normal Si–O bond close to the interface of nitrided SiO2 on Si(001), 0.9 Å into the amorphous SiO2 from interface 1, total charge 0, reaction: among the atoms of Si-O + HF, a step that breaks F-H and forms Si-F and O-H; DFT-HSE06 (remark: one path at one site in one model; a more direct path may be much lower; not checked against measurements); saddle-point energy relative to the neutral site and HF at infinite separation 1.55 eV